DFT results

With r²SCAN, we obtain for Na3RuO4 in C2/m a mass density of 4.17 g/cc, an E_compound − E_competing phases of -67 meV/atom and a cohesive energy of 4.21 eV atom⁻¹.